Simulation summary

| Crystal | Case | Theory | Remark | B_H [GPa] | VRH shear modulus [GPa] |
|---|---|---|---|---|---|
| Pca2₁ ZrO2 with 6.25% Yb on cation sites, compensated by vacancies on 1.56% of O sites | stress-free, one quasi-random Zr30Yb2O63 cell | hybrid DFT (HSE06) | not checked against measurements | 205 | 100 |
| polar Pca2₁ ZrO2 with cation-site fractions of 3.12% Gd and 3.12% Nb | stress-free, one quasi-random Zr30GdNbO64 cell | DFT (r2SCAN) | not checked against measurements | 198 | 103 |
| polar Pca2₁ HfO2 with cation-site Ta and anion-site N fractions of 12.5% and 6.25% respectively | stress-free, one quasi-random Hf28Ta4O60N4 cell | hybrid DFT (HSE06) | not checked against measurements | 224 | 120 |
| tetragonal polymorph of HfO2 (P42/nmc) with zirconium replacing 75% of the host cations | stress-free, one quasi-random Zr24Hf8O64 cell | r2SCAN+rVV10 | not checked against measurements | 199 | 77 |
| polar orthorhombic (Pca21) Hf0.5Zr0.5O2 with Ca on 9.38% of the cation sites and compensating vacancies on 4.69% of the O sites | stress-free, one quasi-random Zr15Hf14Ca3O61 cell | r2SCAN+rVV10 | not checked against measurements; a more distorted form of the stress-free polar phase is lower; uncertain, as one strain is very soft | 199 | 73 |
| polar orthorhombic (Pca21) ZrO2 with Sc on 6.25% of the cation sites and compensating vacancies on 1.56% of the O sites | stress-free, one quasi-random Zr30Sc2O63 cell | r2SCAN+rVV10 | not checked against measurements | 210 | 103 |
| polar Pca2₁ ZrO2 with cation-site Ta and anion-site N fractions of 12.5% and 6.25% respectively | stress-free, one quasi-random Zr28Ta4O60N4 cell | DFT-PBEsol | not checked against measurements | 214 | 106 |
| Pca2₁ HfO2 with 12.5% Tb on cation sites, compensated by vacancies on 3.12% of O sites | stress-free, one quasi-random Hf28Tb4O62 cell | DFT-PBEsol | not checked against measurements | 201 | 86 |
| tetragonal polymorph of ZrO2 (P42/nmc) with germanium replacing 6.25% of the host cations | stress-free, one quasi-random Zr30Ge2O64 cell | r2SCAN+rVV10 | not checked against measurements | 188 | 59 |
| polar orthorhombic (Pca21) Hf0.5Zr0.5O2 with Lu on 12.5% of the cation sites and Nb on 12.5% of the cation sites | stress-free, one quasi-random Hf12Zr12Lu4Nb4O64 cell | DFT (LDA) | not checked against measurements | 219 | 110 |
| polar orthorhombic (Pca21) Hf0.5Zr0.5O2 with La on 3.12% of the cation sites and Ta on 3.12% of the cation sites | stress-free, one quasi-random Hf15Zr15LaTaO64 cell | hybrid DFT (HSE06) | not checked against measurements | 204 | 108 |
| polar Pca2₁ phase of HfO2 with 6.25 cat.% C | stress-free, one quasi-random Hf30C2O64 cell | DFT (LDA) | not checked against measurements | 220 | 104 |
| Pca2₁ Hf0.5Zr0.5O2 with 3.12% Ba on cation sites, compensated by vacancies on 1.56% of O sites | stress-free, one quasi-random Zr16Hf15BaO63 cell | r2SCAN+rVV10 | not checked against measurements | 204 | 107 |
| Pca2₁ HfO2 with 6.25% Cr on cation sites, compensated by vacancies on 1.56% of O sites | stress-free, one quasi-random Hf30Cr2O63 cell | hybrid DFT (HSE06) | not checked against measurements | 202 | 107 |
| ZrO2 in the monoclinic P21/c phase with cation-site fractions of 3.12% La and 3.12% Ga and a compensating O-site vacancy fraction of 1.56% | stress-free, one quasi-random Zr30LaGaO63 cell | r2SCAN+rVV10 | not checked against measurements | 169 | 85 |
| Pca2₁ ZrO2 with 12.5% La on cation sites, compensated by vacancies on 3.12% of O sites | stress-free, one quasi-random Zr28La4O62 cell | hybrid DFT (HSE06) | not checked against measurements; the polar phase is strongly distorted | 178 | 80 |
| polar Pca2₁ ZrO2 with cation-site fractions of 6.25% Ca and 6.25% W | stress-free, one quasi-random Zr28Ca2W2O64 cell | DFT-PBEsol | not checked against measurements | 190 | 95 |
| polar Pca2₁ ZrO2 with cation-site Sc and anion-site F fractions of 3.12% and 1.56% respectively | stress-free, one quasi-random Zr31ScO63F cell | r2SCAN+rVV10 | not checked against measurements | 210 | 109 |
| monoclinic (P21/c) HfO2 with Fe on 18.8% of the cation sites and compensating vacancies on 4.69% of the O sites | stress-free, one quasi-random Hf26Fe6O61 cell | r2SCAN+rVV10 | not checked against measurements; an electronic state is unsure | 188 | 86 |
| monoclinic P21/c ZrO2 co-doped with Zn (3.12%) and W (3.12%) on the cation sublattice | stress-free, one quasi-random Zr30ZnWO64 cell | r2SCAN+rVV10 | not checked against measurements | 162 | 89 |
| polar orthorhombic (Pca21) Hf0.5Zr0.5O2 with Fe on 6.25% of the cation sites and compensating vacancies on 1.56% of the O sites | stress-free, one quasi-random Hf15Zr15Fe2O63 cell | hybrid DFT (HSE06) | not checked against measurements | 189 | 101 |
| tetragonal (P42/nmc) ZrO2 with La on 6.25% of the cation sites, Ti on 3.12% of the cation sites and compensating vacancies on 1.56% of the O sites | stress-free, one quasi-random Zr29La2TiO63 cell | r2SCAN+rVV10 | not checked against measurements | 196 | 63 |
| polar orthorhombic (Pca21) HfO2 with Ti on 9.38% of the cation sites | stress-free, one quasi-random Hf29Ti3O64 cell | DFT-PBEsol | not checked against measurements | 180 | 105 |
| polar Pca2₁ ZrO2 with cation-site fractions of 12.5% Gd and 12.5% Ta | stress-free, one quasi-random Zr24Gd4Ta4O64 cell | r2SCAN+rVV10 | not checked against measurements; uncertain, as one strain is very soft | 189 | 99 |